Simulation summary

HSE06 gives Ga on As's site next to Ga on As's site in zinc-blende GaAs [F-43m] (charge -1, spin 1/2, about C1 symmetry, nucleus: As with 4 Ga at 2.45 to 2.49 Å, 4.14 Å from the atom with the most spin) (remark: sensitive to the k-mesh; the isotropic part lacks core polarization; in a test radical the isotropic part was over 25% off the all-electron value) a smallest-magnitude principal value of the ⁷⁵As hyperfine tensor of 13.9 MHz, a ⁷⁵As A-tensor principal value (second largest in magnitude) of 15.0 MHz and a ⁷⁵As hyperfine principal component Azz (largest in magnitude) of 64.3 MHz.